Calculated properties

Compound  Symmetry  System  Method  Remark  Result  measured
hydroxylated β-Ga2O3(010) (5.8 terminal OH/nm², 5.8 bridging OH/nm²)  -  Cl atom (in Cl3Hf; bonded to Hf; accepting an H bond from O) of the adsorbed product of the step O-H* + HfCl4 → O-HfCl3* + HCl, surface coverage 0.73 nm⁻²  r2SCAN+rVV10  the product may have lower forms  bond length Cl-Hf 2.44 Å; hydrogen-bond length from H to its acceptor (accepted from O) 2.38 Å; height above the adsorbate-free surface's top heavy atom 0.4 Å  -
AlH(CH3)2* dissociation to AlH(CH3)* and CH3* on Al–Sc-terminated Al3Sc(111) with an adlayer of 16.4 Al atoms nm⁻²  -  supercell area of 1.16 nm²  harmonic transition-state theory on optB88-vdW//rev-vdW-DF2  the same calculation in rev-vdW-DF2 missed its lab check on clean surfaces' barriers; the surface itself rearranges; the layer rearranges into a lower form than its reference; an adsorbed state may be short-lived; counts from the reactant's rearranged layer  log10 of the forward rate constant in s⁻¹ (200 °C) 6.3; log10 of the forward rate constant in s⁻¹ (300 °C) 7.3; log10 of the forward rate constant in s⁻¹ (400 °C) 8.0  -
amorphous SiO2 film surface with an areal OH density of 4.1/nm²  -  reaction OH* + OctSH → C8H17S* + H2O (OctSH = 1-octanethiol), surface cell area 2.90 nm²  HSE06-D3(BJ)//r2SCAN+rVV10  not checked against measurements; one patch of a glass that a learned potential made; the slab has a lower form  reaction energy (from the separated reactants to the adsorbed products) -0.83 eV; reaction energy (from the separated reactants to the separated products) -0.28 eV; desorption energy of the gaseous product 0.55 eV  -
an O vacancy holding one H in amorphous In-Zn oxide (In:Zn = 2:1)  -  charge -1, with H bonded to In at 1.78 Å, In at 2.00 Å, and 2.55 Å from the nearest O  r2SCAN  a learned potential made the glass; this method's wavenumbers just missed their lab check  highest harmonic wavenumber of H 1690 cm-1; Bader charge of H -0.46 e  -
(11-20)-oriented NbSi2 surface  P6_422  outer planes as cut: Si2/Nb2Si2/NbSi2/Si2 at depths of 0.0/0.1/1.3/2.4 Å  r2SCAN+rVV10//rev-vdW-DF2  not checked against measurements  work function 4.2 eV  NbSi2 (P6222): work function 4.34 eV
adsorbate-free Cu(111) surface  -  ordered monolayer of the phosphonic acid C11H26NO3P (R-PO(OH)2 → RPO3H* + ½ H2, R = 11-aminoundecyl), molecules packed at 4.55 per nm², 1 to a cell  r2SCAN+rVV10 on rev-vdW-DF2 geometries  this kind of calculation missed its lab check; such changes were mostly too negative  change in work function on coating -0.54 eV  -
hydrogen interstitial (H_i) in amorphous In2O3  -  sample average  r2SCAN  a learned potential made the glass; the activation energy is too high, to judge by measurements  long-range migration barrier from the deepest site (charge +1) 1.37 eV  -
ordered Hf0.5Zr0.5O2  Pc  nearest-neighbor C(O)–Si(Hf) pair, polar orthorhombic phase, Hf and Zr in alternate (001) planes, charge -2, on the O site with 2 Hf at 2.13 to 2.25 Å and 2 Zr at 2.13 to 2.26 Å, atom: Zr with 6 O at 2.11 to 2.40 Å and 1 C at 2.17 Å, 2.2 Å from the defect  PBEsol ΔSCF on r2SCAN geometries  such values missed their lab check, which had only other elements  core-level Zr 3d binding-energy shift (relative to the perfect crystal) -1.24 eV  -
aqueous cleavage of the Si-O bond of Si(CH3)(OH)2-OSiH3 (a cluster model of a low-k organosilicate) by water (helped by NH4⁺)  -  extra explicit waters: 3, etchant: 1 M, mechanism: associative  PBE0-D3(BJ)/SMD//B3LYP-D4  this method missed its lab check  Gibbs energy barrier at 25 °C (largest rise from the reactants or any minimum reached first) 104.0 kJ/mol; log10 of the Eyring rate per bond in s⁻¹ (25 °C, 1 mol/L of etchant) -5.4  -
dissociative electron attachment to gas-phase Ge(OH)3 forming OH⁻ and Ge(OH)2  -  -  CCSD(T)//ωB97X-D3(BJ)  not checked against measurements  thermochemical threshold energy at 0 K 0.30 eV  -
gas-phase dissociative ionization e⁻ + SiHMe2 → SiHMe + CH3⁺ + 2 e⁻  -  -  PBE0-D3(BJ)//ωB97X-D3(BJ)  not checked against measurements  thermochemical threshold energy at 0 K 12.88 eV  -
NbAs  I4_1md  freestanding 1.18-nm-thick (001)-oriented thin film, 8-atomic-layer asymmetric slab, ordered H adsorption on the Nb-terminated top side at 8.3 × 10¹⁴ atoms/cm², 300 K, conduction along the high-conductance in-plane <100> axis  PBEsol + non-self-consistent spin-orbit coupling on rescaled r2SCAN geometries  not checked against measurements; functionals differ widely on its moments  ballistic conductance per width 7.48 G₀/nm; ballistic conductance per cross-sectional area 0.496 ×10¹⁵ S/m²; ratio to the bulk's ballistic conductance per area 10.7; ratio to the bulk's conductivity (at the same constant relaxation time) 7.77  -
GaN  -  As(Ga) center, charge 0, atom: N with 4 Ga at 1.87 to 2.21 Å, 2.7 Å from the defect  PBEsol ΔSCF on r2SCAN geometries  such values missed their lab check  core-level N 1s binding-energy shift (relative to the perfect crystal) -1.34 eV  -
V_O defect in the interface region of a-SiO2 on a-InGaZnO4  -  5.6 Å from interface 2 in a-SiO2, coordinated by 2 Si  TASK  one site in one model; shallow levels aren't counted  stable charge with the Fermi level at the VBM of amorphous InGaZnO4 2 e; stable charge with the Fermi level at the CBM of amorphous InGaZnO4 0.00 e  -
Nb-doped ZnO (P63mc, 6.25% of Zn sites substituted, 2.6×10²¹ cm⁻³)  -  periodically repeated neutral dopants, lattice constants fixed at the undoped r2SCAN values, no SOC  LAK on r2SCAN geometries  not checked against measurements  band velocity relative to the undoped band's (corrected for the array's band folding, at the Fermi surface) 0.97; spectral weight kept by the unfolded band (at the Fermi surface) 92 %; share of the band on Nb (at the Fermi surface) 3.8 %; share of the band on the replaced atom before doping (at the Fermi surface) 2.7 %  -
first intermediate in the aqueous cleavage of the Si-Ge bond of Si(GeH3)2F-GeH3 (a cluster model of SiGe) by F⁻  -  3 further explicit waters, etchant at 1 mol/L, associative path; at this point: adduct  ωB97M-V/SMD//B3LYP-D4  -  Si-Ge Wiberg bond order (bond to the leaving group) 0.95; intrinsic atomic orbital charge on the central Si 0.74 e; intrinsic atomic orbital charge on the leaving Ge 0.20 e  -